Calculated properties

cubic SrGeH6 (Fm-3m) was studied in PBEsol+D3(BJ)-ATM, where its bulk modulus equals 29 GPa.